DFT results

1. In2Al3As5 in R3m: DFT (LDA) E_f -0.34 eV/atom
2. InGaSe2 in Cm, isolated sheet, 1-layer-thick film: r²SCAN+rVV10 (remark: doubtful) valence band maximum below the vacuum level 5.52 eV
3. CdBrI in P3m1, isolated sheet, 1-layer-thick film: PBE+D3 E_f -0.87 eV/atom
4. Ga3P2As(11-20) surface in P3m1, film 5.8 angstroms in thickness: DFT-PBEsol valence band maximum below the vacuum level 5.26 eV
5. Si3CSn2(010) surface in Imm2, film 5.9 angstroms in thickness: vdW-DF-cx work function Φ 4.53 eV
6. Ta3Ga2 in P4/mbm, Pb incorporated on the Ga sublattice (Pb(Ga)), site fraction 1/12: optB88-vdW (remark: doubtful: it includes the strain energy of another functional's geometry) ΔE_sub 2.97 eV
7. sodium thallide(001) surface in Fd-3m, film 3.7 angstroms in thickness: DFT-PBE calculated VBM–CBM gap 0.00 eV
8. LaBiI6, neutral La antisite on the Bi site (La(Bi)) in a sheet, simulation box of 32 atoms: hybrid DFT (HSE06) calculated largest gap near EF 3.935 eV, calculated HOMO-LUMO gap 3.935 eV